DFT results

TiZr2HfO8 [Pm], neutral vacancy on the zirconium sublattice (site 1 of 2), 24-atom cell / DFT-PBEsol / mean outward relaxation of the nearest neighbours around the defect 0.227 Å / largest host-atom relaxation distance 1.371 Å
GeSi3C3Sn [P3m1], neutral vacancy on the silicon sublattice (next to 3 C), 32-atom cell / DFT-PBEsol / mean outward relaxation of the nearest neighbours around the defect 0.046 Å / largest host-atom relaxation distance 1.960 Å
Be12Ti [C2/m], neutral Be vacancy (10-fold site), 26-atom cell / DFT-PBE / mean outward relaxation of the nearest neighbours around the defect -0.020 Å / largest host-atom relaxation distance 0.086 Å
MoWTe4 [Pmma], neutral antisite molybdenum on the tungsten sublattice, 24-atom cell / rev-vdW-DF2 / mean outward relaxation of the nearest neighbours around the defect -0.003 Å / largest host-atom relaxation distance 0.004 Å